the reaction Ru(CH3)Cp(CO)2* → Ru(cyclo[CCHCHCHCH])(CH3)(CO)2* + H* on Ru(0001) by RPBE//rev-vdW-DF2 (remark: this method puts whole depositions too far uphill) => reaction energy at infinite separation of the adsorbed species -1.12 eV